DFT results

## intact Hf–O bond near the amorphous HfO2/amorphous In2O3 interface, 1.5 Å into the amorphous HfO2 from interface 2, total charge 0, reaction: among the atoms of Hf-O + H2, a step that breaks In-O, In-O, In-O, In-O, In-O, O-Hf and H-H and forms In-O, In-O, In-O, In-O, In-O, In-O, In-O, O-H and O-H
r2SCAN + transition-state theory with a kT/h prefactor results
remark: one path at one site in one model; a more direct path may be much lower; an end point may not be fully relaxed; may include a change elsewhere in the stack; more than one step, with one saddle converged; not checked against measurements
log10(kf/s⁻¹) with zero-point energy correction at 125 °C: 0.7
log10(kf/s⁻¹) with zero-point energy correction at 400 °C: 5.9

## O vacancy in the interfacial region of orthorhombic HfO2(100) on amorphous SiO2, 0.7 Å into the orthorhombic HfO2 from interface 1, total charge +1, reaction: H in the O vacancy → the vacancy + H on a nearby anion
r2SCAN + transition-state theory with a kT/h prefactor results
remark: one path at one site in one model; not checked against measurements
log10(kf/s⁻¹) with zero-point energy correction at 125 °C: -28.0
log10(kf/s⁻¹) with zero-point energy correction at 400 °C: -11.1
log10(k_rev/s⁻¹) with zero-point energy correction at 125 °C: 9.2
log10(k_rev/s⁻¹) with zero-point energy correction at 400 °C: 11.0